DFT results

According to DFT (PBEsol), La2FeAlO6 (space group R-3) (remark: doubtful) has a DOS within ~0.2 eV of E_F of 0.502 states/eV per atom and an electron spin polarization in an energy window around E_F of -100 %. According to DFT (PBEsol), Sr2VNbO6 (space group P4/mmm) has a net magnetic moment μ of 0.2 μB/atom.